compound & case & theory & surface-normal KE of O (t = 59.42 fs) [eV] \\
\hline
bare TiO2(110) (rutile) & recoil ejection of O from the surface, PKA: O with 3 O–Ti bonds to the surface, depth from topmost atom: 1.11 Å, E_PKA = 11.02 eV, direction: outward normal, cell: 1.15 nm², temperature: 0 K, one trajectory & r²SCAN molecular dynamics & 0.86 \\